First-principles data

r²SCAN+U run on Ba₂O₅V₂ (No. 123) finished: mean Ba Bader volume = 22.1 Å^3, mean V Bader volume = 9.5 Å^3, mean O Bader volume = 13.1 Å^3
DFT (r2SCAN) run on Ge₂Zr (No. 70) finished: DOS at E_F = 0.33 per eV per atom
DFT (r2SCAN) run on CuMg₂Sc (No. 63) finished: scandium electric field gradient (V_zz) = 2.62 ×10²¹ V/m², asymmetry parameter η of the Sc EFG tensor = 0.76, Sc quadrupolar coupling constant C_Q (absolute value) = 13.9 MHz, highest ν_NQR(Sc) = 2.80 MHz, magnesium electric field gradient (V_zz) = -0.86 ×10²¹ V/m², asymmetry parameter η of the Mg EFG tensor = 0.29
DFT (r2SCAN) run on As₂Zr (No. 62) finished: product of resistivity and electron mean free path along the least favourable axis = 156 ×10⁻¹⁶ Ω m²
DFT (r2SCAN) run on GaMg₂Pt₉ (No. 123) finished: Pt 5d electron count per atom (filled states) = 9.0, mean energy of the filled platinum 5d states measured from the Fermi level = -3.37 eV, Ga 4s electron count per atom (filled states) = 1.3, mean energy of the filled gallium 4s states measured from the Fermi level = -6.70 eV, Ga 4p electron count per atom (filled states) = 2.2, mean energy of the filled gallium 4p states measured from the Fermi level = -4.97 eV
DFT (r2SCAN) run on Ni₃RuSc₂ (No. 166) finished: ε_1 at 633 nm = -10, ε_2 at 633 nm = 27
DFT (r2SCAN) run on AgF₆Ir (No. 148) finished: Pugh's ductility index (B/G) = 2.53, longitudinal elastic wave velocity (v_l) = 2.26 km/s, shear-wave speed c_s = 1.15 km/s, Debye sound velocity v_D = 1.29 km/s, θ_D = 157 K, κ_L,min = 0.43 W/m·K
r²SCAN+rVV10 run on C₁₀H₆Br₄Cl₂HgN₂ (No. 117) finished: Pugh's ductility index (B/G) = 2.46, longitudinal elastic wave velocity (v_l) = 2.77 km/s, shear-wave speed c_s = 1.42 km/s, Debye sound velocity v_D = 1.59 km/s, θ_D = 192 K, κ_L,min = 0.51 W/m·K
DFT (r2SCAN) run on HfNb₅ (No. 65) finished: single-crystal elastic constant C11 = 198 GPa, single-crystal elastic constant C12 = 144 GPa, single-crystal elastic constant C13 = 120 GPa, single-crystal elastic constant C22 = 213 GPa, single-crystal elastic constant C23 = 121 GPa, single-crystal elastic constant C33 = 230 GPa
hybrid DFT (HSE06) run on MoNa₂NpO₆ (No. 14) finished: theoretical bandgap = 1.71 eV
DFT (r2SCAN) run on GdAcV2O8 (I-4m2) finished: magnetic moment = 0.58 μB per atom
r²SCAN+rVV10 run on C₄H₈Cl₄O₂Re (No. 15) finished: mean Re Bader volume = 11.4 Å^3, mean H Bader volume = 6.2 Å^3, mean C Bader volume = 8.3 Å^3, mean O Bader volume = 13.5 Å^3, mean Cl Bader volume = 29.5 Å^3
DFT (r2SCAN) run on CNiZr₃ (No. 63) finished: perceptual lightness L* = 77, a* (CIELAB colour) = 3, CIE b* = 11, colour coordinate C* (CIELAB) = 12
DFT (r2SCAN) run on CuIn₃ (No. 62) finished: ε_1 at 633 nm = -39, ε_2 at 633 nm = 20
r²SCAN+rVV10 run on Br₂HgTl₂ (No. 11) finished: Tl 6s electron count per atom (filled states) = 1.9, barycentre of the filled part of the Tl 6s band referenced to the valence band edge E_v = -4.57 eV, Tl 6p electron count per atom (filled states) = 1.0, Hg 5d electron count per atom (filled states) = 10, barycentre of the filled part of the Hg 5d band referenced to the valence band edge E_v = -5.96 eV, Br 4p electron count per atom (filled states) = 5.4
DFT (r2SCAN) run on Ba₂RhZn₃ (No. 69) finished: single-crystal elastic constant C11 = 57.9 GPa, single-crystal elastic constant C12 = 24.8 GPa, single-crystal elastic constant C13 = 38.6 GPa, single-crystal elastic constant C22 = 43.9 GPa, single-crystal elastic constant C23 = 28.5 GPa, single-crystal elastic constant C33 = 56.6 GPa